DFT results

## O-deficient site (V_O) with 2 H added, close to the a-Al2O3/a-InGaZn4O7 interface, 1.9 Å into the amorphous Al2O3 from interface 1
HISS results
remark: one site in one model; shallow levels aren't counted; the passivant doesn't stay bonded at the defect; its depth differs with its charge
stable charge with the Fermi level at the VBM of amorphous InGaZn4O7: 4 e
stable charge with the Fermi level at the CBM of amorphous InGaZn4O7: 2 e